Calculated properties

Task: estimate the r²SCAN+rVV10 result for C7H16NPSi (#11).
Answer: mean N Bader volume 13.8 Å^3, mean H Bader volume 7.2 Å^3, mean Si Bader volume 4.3 Å^3, mean C Bader volume 12.4 Å^3 and mean P Bader volume 31.4 Å^3

Task: estimate the r²SCAN+rVV10 result for KN2H6Cl (#15).
Answer: mean K Bader volume 20.0 Å^3, mean N Bader volume 17.9 Å^3, mean H Bader volume 3.7 Å^3 and mean Cl Bader volume 34.4 Å^3

Q: What does r2SCAN give for Bi5O10N (#14)?
A: The mean Bi Bader volume is 21.7 Å^3, the mean N Bader volume is 6.0 Å^3 and the mean O Bader volume is 15.1 Å^3.

Q: What does r2SCAN give for Ti4CuGa3 (P4/mmm)?
A: The mean Ti Bader volume is 11.7 Å^3, the mean Cu Bader volume is 17.3 Å^3 and the mean Ga Bader volume is 19.0 Å^3.

Q: What does r2SCAN give for BaTiF6 (R-3m)?
A: The mean Ba Bader volume is 23.0 Å^3, the mean Ti Bader volume is 6.4 Å^3 and the mean F Bader volume is 14.2 Å^3.

Q: What does r2SCAN give for SnNbTiN (#187)?
A: The mean Ti Bader volume is 9.8 Å^3, the mean Nb Bader volume is 14.5 Å^3, the mean Sn Bader volume is 24.6 Å^3 and the mean N Bader volume is 11.1 Å^3.

Task: estimate the r²SCAN+rVV10 result for InSc2AgTe4 (#63).
Answer: mean Ag Bader volume 20.7 Å^3, mean Sc Bader volume 12.4 Å^3, mean In Bader volume 26.8 Å^3 and mean Te Bader volume 38.6 Å^3

Task: estimate the r2SCAN result for NbTi2P (#62).
Answer: mean Ti Bader volume 11.8 Å^3, mean Nb Bader volume 19.2 Å^3 and mean P Bader volume 19.8 Å^3

Task: estimate the r2SCAN result for Au7La3Ge4 (#12).
Answer: mean La Bader volume 21.1 Å^3, mean Au Bader volume 22.5 Å^3 and mean Ge Bader volume 18.3 Å^3

Q: What does r2SCAN give for Ca6RhCu2 (P21/c)?
A: The mean Ca Bader volume is 20.6 Å^3, the mean Rh Bader volume is 45.8 Å^3 and the mean Cu Bader volume is 48.7 Å^3.

Task: estimate the r2SCAN result for ZrY3P4 (#65).
Answer: mean Y Bader volume 14.7 Å^3, mean Zr Bader volume 14.3 Å^3 and mean P Bader volume 28.5 Å^3

Task: estimate the r2SCAN result for Sc4SiSb (#11).
Answer: mean Sc Bader volume 14.3 Å^3, mean Si Bader volume 31.9 Å^3 and mean Sb Bader volume 39.1 Å^3

Task: estimate the r2SCAN result for Al9Ag4Ba (#140).
Answer: mean Ba Bader volume 26.8 Å^3, mean Ag Bader volume 24.8 Å^3 and mean Al Bader volume 15.2 Å^3

Task: estimate the r2SCAN result for In3PdCa6 (#11).
Answer: mean Ca Bader volume 16.9 Å^3, mean Pd Bader volume 44.6 Å^3 and mean In Bader volume 47.5 Å^3

Task: estimate the r2SCAN result for Al2GaPdLa (#44).
Answer: mean La Bader volume 22.7 Å^3, mean Pd Bader volume 27.9 Å^3, mean Ga Bader volume 20.4 Å^3 and mean Al Bader volume 15.2 Å^3

Task: estimate the r²SCAN+rVV10 result for La6As3PS2 (#12).
Answer: mean La Bader volume 22.8 Å^3, mean As Bader volume 34.4 Å^3, mean P Bader volume 32.7 Å^3 and mean S Bader volume 30.1 Å^3

Q: What does r²SCAN+rVV10 give for Fr2Li3At5 (C2/m)?
A: The mean Fr Bader volume is 45.6 Å^3, the mean Li Bader volume is 4.4 Å^3 and the mean At Bader volume is 62.8 Å^3.

Q: What does r2SCAN give for GaAu2Mg3 (#71)?
A: The mean Mg Bader volume is 6.5 Å^3, the mean Au Bader volume is 36.2 Å^3 and the mean Ga Bader volume is 22.0 Å^3.

Q: What does r2SCAN give for Fe6ErGe6 (#191)?
A: The mean Er Bader volume is 14.3 Å^3, the mean Fe Bader volume is 11.7 Å^3 and the mean Ge Bader volume is 16.6 Å^3.

Q: What does r²SCAN+rVV10 give for Nb2CBi2 (#166)?
A: The mean Nb Bader volume is 14.1 Å^3, the mean C Bader volume is 12.0 Å^3 and the mean Bi Bader volume is 31.9 Å^3.

Task: estimate the r2SCAN result for InAuNiZr (#216).
Answer: mean Zr Bader volume 13.9 Å^3, mean Ni Bader volume 16.2 Å^3, mean Au Bader volume 22.3 Å^3 and mean In Bader volume 17.6 Å^3

Task: estimate the r²SCAN+rVV10 result for CeLiIBr4 (#12).
Answer: mean Li Bader volume 4.1 Å^3, mean Ce Bader volume 19.4 Å^3, mean I Bader volume 46.8 Å^3 and mean Br Bader volume 41.1 Å^3

Task: estimate the r²SCAN+U+rVV10 result for FeAg3Br6 (#4).
Answer: mean Ag Bader volume 20.2 Å^3, mean Fe Bader volume 12.6 Å^3 and mean Br Bader volume 33.6 Å^3

Q: What does r2SCAN give for Al3In8Ba3 (#12)?
A: The mean Ba Bader volume is 27.9 Å^3, the mean In Bader volume is 30.2 Å^3 and the mean Al Bader volume is 23.3 Å^3.